At the DFT (PBE) level, a (001)-oriented surface of Co-Fe compound CoFe (space group Imma, No. 74) (4.0 Å thick) shows a total magnetic moment per atom of 2.26 μ_B/atom.